DFT results

Q: What does r2SCAN give for K₆TeO₆ [R3̄]?
A: The effective mass of conduction electrons within the a–b plane is 0.50 mₑ and the electron effective mass along c is 0.48 mₑ.

Q: What does r2SCAN+rVV10 give for CsN₂H₅S₂O₆ [P2₁2₁2₁]?
A: The electron effective mass along [100] is 0.48 mₑ, the effective mass of electrons along the crystallographic b axis is 0.57 mₑ and the electron effective mass along c is 0.59 mₑ.